Simulation summary

Formula & Symmetry & Case & Method & Remark & Result & measured \\
\hline
CdI2-type MgBr$_{2}$ & - & - & PBE+D2 & doubtful: it includes the strain energy of another functional's geometry & energy of formation -1.7 eV/atom & formation enthalpy = -524 kJ/mol (298 K) \\
Al$_{2}$In$_{3}$NAs$_{4}$ & R3m, rhombohedral & (010) slab, 4.0 Å thick layer & GGA-PBEsol & - & computed band gap 1.6 eV & - \\
Fe$_{2}$Se$_{3}$O$_{9}$ & P6$_{3}$/m, hexagonal & neutral H interstitial, 28-atom simulation cell & rSCAN & not the ground state & net spin moment of the cell 19 μB; largest spin moment on one atom 4.051 μB & - \\
Ge$_{5}$Si$_{7}$ & P3m1, trigonal & neutral vacant Si site (site 6 of 7), 36-atom simulation cell & GGA-PBEsol & doubtful: the moment doesn't fit the electron count, so bands are partly filled on this k-mesh & net spin moment of the cell 0.586 μB; largest spin moment on one atom 0.066 μB & - \\
SnTiSi$_{8}$C$_{10}$ & Pm, monoclinic & - & GGA-PBE & - & mean electron mass 0.43 m_e & - \\
Al$_{3}$ScO$_{6}$ & R3, rhombohedral & Ca dopant on a Sc site, substituted fraction x = 1/4 & GGA-PBEsol & - & net spin moment of the cell 0.998 μB; largest spin moment on one atom 0.115 μB & - \\
Zr2CN & P4/mmm & (110) surface, 6.9 Å film & GGA-PBEsol & - & mean distance to the nearest neighbour 2.251 Å; distance between the film's outermost nuclei 4.707 Å; shortest distance between two atoms 2.182 Å & - \\
Li2O & Fm-3m & (110) surface, 11.5 Å film & PW91 & - & electron affinity 1.5 eV & - \\
AlYSi & Cmcm, orthorhombic & (110) slab, 14.8 Å thick layer & GGA-PBE & - & computed band gap 0.0 eV & - \\
AlGaAs$_{2}$ & R3m, rhombohedral & neutral As-on-Ga antisite defect (site 2 of 2), 32-atom simulation cell & rev-vdW-DF2 & - & net spin moment of the cell 0.001 μB; largest spin moment on one atom 0.000 μB & - \\
YLiS$_{2}$ & R$\bar{3}$m, rhombohedral & (11$\bar{2}$0) slab, 3.9 Å thick layer & GGA-PBEsol & - & mean distance to the nearest neighbour 2.413 Å; distance between the film's outermost nuclei 2.081 Å; shortest distance between two atoms 2.372 Å & - \\
α-Ta2C & P-3m1 & (10-10) surface, 13.5 Å film & GGA-PBEsol & - & work function 3.7 eV & - \\